Computed values

According to PBE, the (101) surface of rutile GeO2 (P42/mnm) (9.7 Å film) (remark: doubtful: it includes the strain energy of another functional's geometry) has a surface energy of 1.41 J/m².